Task: estimate the r2SCAN0 result for Cu₂MnAl Heusler alloy (Fm3̄m) (remark: in its own antiferromagnetic order).
Answer: magnetic moment 0.00 μB per atom
Experimentally, it has a saturation moment per atom of 1.03 μB (L21, spontaneous magnetisation at 4.2 or 5 K).